Simulation summary

Task: estimate the r²SCAN result for substitutional Cl in copper in Fm3̄m (108-atom host supercell) (remark: so small an offset may be numerical).
Answer: off-centre shift of chlorine relative to its lattice site 0.04 Å